First-principles data

Q: What does r²SCAN+rVV10 give for the etch step CH3Cl(g) → CH3 (on 1 O) + Cl (on 2 Zn) (CH3Cl breaking its C-Cl bond) on wurtzite-phase ZnO (10-10) surface without adsorbates (supercell cross-section 1.34 nm²)?
A: The scissile Cl–C bond length in the transition structure is 2.27 Å and the TS imag. freq. (lower limit) is 495 1/cm.

Task: estimate the HSE06 on r²SCAN geometries result for an O atom (neighbours Zn at 1.97 Å (which has 3 O), Zn at 1.99 Å (4 O), Zn at 2.00 Å (4 O), In at 2.33 Å (6 O); 2.31 Å from the defect) at an O vacancy (charge +1; the missing O was bonded to 4 Zn; nearest metals Zn at 1.8 Å, Zn at 1.8 Å, Zn at 1.9 Å, Zn at 2.1 Å and Ga at 3.4 Å) in a-In–Ga–Zn–O with cation ratio In:Ga:Zn = 5:1:6 (remark: not checked against measurements; a learned potential made the glass; it may ionize in a larger cell; this form is never the stable one in HSE06).
Answer: ¹⁷O isotropic hyperfine coupling constant -50.0 MHz, oxygen-17 principal hyperfine parameter A of smallest magnitude -42.5 MHz, ¹⁷O hyperfine principal value (intermediate in magnitude) -42.7 MHz and ¹⁷O hyperfine tensor eigenvalue of greatest magnitude -64.8 MHz

Task: estimate the r²SCAN on r²SCAN+rVV10 geometries result for intact adsorbed COS on clean NiSi(010) surface (indexed in Pnma with b as the shortest axis) (coverage = 0.89/nm2) (remark: the thin slab distorts; the surface is metastable, as it has a lower form).
Answer: adsorbate-modified work function 4.83 eV

Task: estimate the DFT-r2SCAN result for Al₀.₆₇Sc₀.₃₃N (wurtzite), Ga content 33.3% of cation sites (zero stress, one Sc₁₆Al₁₆Ga₁₆N₄₈ special quasirandom structure (SQS)).
Answer: ε⊥(0) relative to c at fixed strain 10.08 and ε33^S (static) 12.94

Q: What does ωB97M-V/SMD//B3LYP-D4 give for Si–O bond cleavage by NH₃ in the low-k organosilicate cluster model Si(CH₃)(OH)₂-OSiH₃ in aqueous solution (plus 3 explicit H2O, etchant conc. 1 M, proceeding associatively) (remark: this method missed its lab check)?
A: The ΔG of the reactant complex vs. separated reactants (25 °C) is 29.2 kJ/mol, the Gibbs energy of activation Δ‡G for TS1 measured from the isolated reactants (formation of the Si-N bond, 25 °C) is 57.0 kJ/mol, the G(adduct intermediate) − G(separated reactants) at 25 °C is 56.6 kJ/mol, the ΔG‡(TS2) with respect to the separated reactants for Si–O bond scission at 25 °C is 112.1 kJ/mol and the G(product complex) − G(separated reactants) at 25 °C is 85.2 kJ/mol.

Task: estimate the BEEF-vdW on rescaled rev-vdW-DF2 geometries result for Si in place of one Mo atom 1.7 Å below the Si-terminated hexagonal MoSi2(10-11) surface (Si does not stay on-site when relaxed) (remark: the same calculation in rev-vdW-DF2 missed its lab check on pure metals).
Answer: substitutional energy of Si at the Mo site (μ_Si and μ_Mo from the pure solids) 2.21 eV and E_seg (vs. equivalent site 4.6 Å deep, negative when this site is preferred) -2.05 eV

Task: estimate the r²SCAN-D4//ωB97X-D3(BJ) result for gaseous Rh(dmae)⁻ (quartet, anion of: (2-dimethylaminoethoxo)rhodium) (remark: the doublet is spin-contaminated, so the true gap may differ much; a ground state's spin is unsure).
Answer: E_elec(S = 1/2) − E_elec(S = 3/2) 0.15 eV

Q: What does DFT-PBEsol give for Al on Os's site paired with one Os vacancy in Os2Al3 (space group I4/mmm) (remark: the same calculation in r2SCAN missed its lab check on diffusion in compounds; a lower path may exist; uses lower magnetic states in which it wasn't relaxed)?
A: The migration energy along the c axis is 2.83 eV and the defect formation energy plus migration barrier along the c axis, stoichiometric crystal at 300 °C is 5.73 eV.

Task: estimate the rev-vdW-DF2 on r²SCAN+rVV10 geometries result for one CO2 molecule in amorphous SiOCN with 11% H (modelled as Si40O40N18C10H14) (at one cell's lowest site, centred 3.1 Å from the nearest atom of the undisturbed glass, closest contact O to H 2.70 Å) (remark: not checked against measurements; the glass is a bond-switching model; for the intact gas, which may also react with the glass).
Answer: dissolution energy (referenced to the free gas, negative if favorable) -0.57 eV

Q: What does r²SCAN with semicore states give for an O atom (bonded to 2 In, 1 Ga and 1 Zn at 1.88 to 2.45 Å) in a-InGaZnO₄ at a low density of 4.75 g/cm³ (pristine, quenched model 6) (remark: such values missed their lab check; a learned potential made the glass)?
A: The ¹⁷O quadrupole coupling C_Q (eQV_zz/h) is -4.34 MHz.

Task: estimate the ωB97M-V//r²SCAN+rVV10 result for the reaction Ga* + 3 F* + 2 Hhfac(g) → Ga vacancy + GaF(hfac)2(g) + 2 HF(g) at a top Ga atom (originally bonded to 6 F) on GaF₃(01-12) surface at a six-coordinate site (2.01 nm^2 surface supercell) (remark: r2SCAN+rVV10 missed its lab check on which materials etch).
Answer: overall ΔE per removed atom 3.32 eV

Q: What does collision theory for hard spheres 5 Å across give for the gas-phase oxidative addition Rh(C2H4)Cp + SiH2Cl2 → RhH(SiHCl2)(C2H4)Cp (remark: not checked against measurements; no saddle was found, and the real rate may be far lower; may be far slower at low pressure)?
A: The log10 of an upper limit on the rate constant (cm³ molecule⁻¹ s⁻¹) at 100 °C in the high-pressure limit is -9.6, the log10 of an upper limit on the rate constant (cm³ molecule⁻¹ s⁻¹) at 200 °C in the high-pressure limit is -9.5, the log10 of an upper limit on the rate constant (cm³ molecule⁻¹ s⁻¹) at 300 °C in the high-pressure limit is -9.5 and the log10 of an upper limit on the rate constant (cm³ molecule⁻¹ s⁻¹) at 400 °C in the high-pressure limit is -9.4.